With optB88-vdW//rev-vdW-DF2, we obtain for the loss of one H atom from adsorbed CH3CH2I to the Ir(111) surface, leaving CH3CHI* and H*, at a CO precoverage of 7.8 per nm² (surface cell area 1.03 nm²) (remark: the same calculation in rev-vdW-DF2 missed its lab check on clean surfaces' barriers; the layer rearranges into a higher form than its reference, and a lower one may exist; the barrier may be too high, as the path starts above the reactants' lowest state) a forward activation barrier from the adsorbed reactant of 1.67 eV.
Calculations on the reaction Hf(NH2)CpCl2* → HfCpCl2* + NH2* on Hf/N-terminated HfN(100) with r2SCAN+rVV10//rev-vdW-DF2 (remark: the same calculation in rev-vdW-DF2 missed its lab check) yield a forward activation barrier from the adsorbed reactant of 0.90 eV.